Al(EtCp)Cl2 adsorbed on Al-terminated Ni2Al3(10-11) was studied in rev-vdW-DF2 (remark: this method missed its lab check on binding energies), where its ΔG_ads (harmonic approximation, 200 °C, 10 Pa) equals -1.21 eV, its ΔG_ads (harmonic approximation, 300 °C, 10 Pa) equals -0.94 eV and its ΔG_ads (harmonic approximation, 400 °C, 10 Pa) equals -0.68 eV.